YZr3N4 (C2/m, monoclinic), (101) facet | DFT (r2SCAN) | adsorption energy of whole H2O in r2SCAN -0.68 eV
ScNbSi (P4/nmm) | revTPSS (remark: the magnetic order is undecided) | magnetic moment 0.03 μB/atom